{"formula": "La2PdSi3", "sg": "Pmm2", "case": "+1% biaxial strain in the (001) plane", "xc": "r2SCAN+SOC", "density of states N(E) averaged over approximately EF ± 0.2 eV [states/eV per atom]": 0.384}
{"formula": "cubic PdNiIn₂", "sg": "Fm3̄m, No. 225", "xc": "GGA-PBEsol", "density of states N(E) averaged over approximately EF ± 0.2 eV [states/eV per atom]": 0.392, "Fermi velocity averaged over the Fermi surface [10⁵ m/s]": 8.824, "Voigt–Reuss–Hill shear modulus [GPa]": 34.20, "aggregate Young's modulus Y (VRH) [GPa]": 94.76, "elastic stiffness c11 [GPa]": 158.1, "elastic stiffness c12 [GPa]": 127.8}
{"formula": "LaNi2Al3", "sg": "P6/mmm", "xc": "r2SCAN+rVV10", "density of states N(E) averaged over approximately EF ± 0.2 eV [states/eV per atom]": 0.636}
{"formula": "IrSn2", "sg": "P42/mnm", "xc": "GGA-PBEsol", "density of states N(E) averaged over approximately EF ± 0.2 eV [states/eV per atom]": 0.355, "E − E(Fm3̄m) [meV/atom]": 120.6}
{"formula": "monoclinic AuSn", "sg": "P2₁/m, No. 11", "xc": "r²SCAN", "density of states N(E) averaged over approximately EF ± 0.2 eV [states/eV per atom]": 0.414, "Fermi velocity averaged over the Fermi surface [10⁵ m/s]": 10.44}
{"formula": "AgZn2GaO4", "sg": "I-42m", "xc": "GGA-PBEsol", "density of states N(E) averaged over approximately EF ± 0.2 eV [states/eV per atom]": 0.208, "Voigt–Reuss–Hill shear modulus [GPa]": 22.82, "aggregate Young's modulus Y (VRH) [GPa]": 64.81, "elastic stiffness c11 [GPa]": 165.6, "elastic stiffness c12 [GPa]": 137.2, "elastic stiffness c13 [GPa]": 122.8}
{"formula": "cubic Mn₂CoGa", "sg": "F4̄3m, No. 216", "case": "(001)-plane biaxial strain: +1.2%", "xc": "PBEsol+SOC", "density of states N(E) averaged over approximately EF ± 0.2 eV [states/eV per atom]": 1.129, "max. atomic spin moment ms [μ_B]": 3.142, "maximum absolute local orbital moment [μ_B]": 0.060}
{"formula": "tetragonal Nb₂Zn", "sg": "P4/nmm, No. 129", "xc": "GGA-PBEsol", "density of states N(E) averaged over approximately EF ± 0.2 eV [states/eV per atom]": 0.924, "intraband plasma frequency ωp (isotropic average) [eV]": 4.309, "bare in-plane plasma frequency ωp,ab [eV]": 4.596, "free-carrier plasma energy in the c direction [eV]": 3.667, "direction-averaged resistivity scaling figure of merit (ρ0λ) [10⁻¹⁶ Ω m²]": 10.60, "product of resistivity and electron mean free path in the ab plane [10⁻¹⁶ Ω m²]": 8.986}
{"formula": "trigonal Ag₅Cu", "sg": "P3̄m1, No. 164", "xc": "r²SCAN", "density of states N(E) averaged over approximately EF ± 0.2 eV [states/eV per atom]": 0.260, "intraband plasma frequency ωp (isotropic average) [eV]": 9.020, "bare in-plane plasma frequency ωp,ab [eV]": 9.085, "free-carrier plasma energy in the c direction [eV]": 8.888, "direction-averaged resistivity scaling figure of merit (ρ0λ) [10⁻¹⁶ Ω m²]": 8.528, "product of resistivity and electron mean free path in the ab plane [10⁻¹⁶ Ω m²]": 8.373}
{"formula": "tetragonal Mo₂RuAl", "sg": "P4mm, No. 99", "case": "cell parameters taken from Mo₂RuCu", "xc": "r2SCAN+D3(BJ)-ATM", "density of states N(E) averaged over approximately EF ± 0.2 eV [states/eV per atom]": 0.707, "Fermi velocity averaged over the Fermi surface [10⁵ m/s]": 3.503}
{"formula": "monoclinic ordered Zr₀.₅Ti₀.₅Te₂", "sg": "C2/m, No. 12", "case": "ε_[100] = -1.2%, uniaxial", "xc": "HSE06+D3(BJ)", "density of states N(E) averaged over approximately EF ± 0.2 eV [states/eV per atom]": 0.226}
{"formula": "tetragonal SrCu₂In₂", "sg": "I4/mmm, No. 139", "case": "cell parameters taken from SrIr₂In₂", "xc": "r2SCAN+rVV10", "density of states N(E) averaged over approximately EF ± 0.2 eV [states/eV per atom]": 0.466}
{"formula": "Hf2IrRh", "sg": "Fm-3m", "case": "on the lattice of Y2IrRh", "xc": "HSEsol+SOC", "density of states N(E) averaged over approximately EF ± 0.2 eV [states/eV per atom]": 0.637, "Fermi velocity averaged over the Fermi surface [10⁵ m/s]": 5.207}
{"formula": "orthorhombic Nb₃MoRu₂", "sg": "Cmmm, No. 65", "case": "(001)-plane biaxial strain: +0.75%", "xc": "HSE", "density of states N(E) averaged over approximately EF ± 0.2 eV [states/eV per atom]": 0.403, "strain energy [meV/atom]": 2.589, "avg. in-plane stress (+ = tension) [GPa]": 3.591}
{"formula": "tetragonal PdNi₂Ga", "sg": "P4/mmm, No. 123", "xc": "mBEEF", "density of states N(E) averaged over approximately EF ± 0.2 eV [states/eV per atom]": 0.491, "Fermi velocity averaged over the Fermi surface [10⁵ m/s]": 3.428, "spin polarization P close to the Fermi level [%]": -58.91, "max. atomic spin moment ms [μ_B]": 0.527}
{"formula": "CdI2-type ZrTe₂", "case": "ε_[112̄0] = +2%, uniaxial", "xc": "rVV10", "density of states N(E) averaged over approximately EF ± 0.2 eV [states/eV per atom]": 0.304, "Fermi velocity averaged over the Fermi surface [10⁵ m/s]": 4.003, "strain energy [meV/atom]": 2.250, "uniaxial stress σ (positive in tension) [GPa]": 1.175}